Computed values

Within DFT-r2SCAN, rhombohedral Sr-Cu-Au-Ga compound SrCuAu4Ga2 [R-3m] is found to have a density of electronic states at ε_F of 0.34 per eV per atom.